* ordered HfTe0.25Se0.75 (I4mm, no. 107): RPA@r²SCAN alloy formation enthalpy from the P4/nmm parent compounds HfTe and HfSe 10.74 meV/atom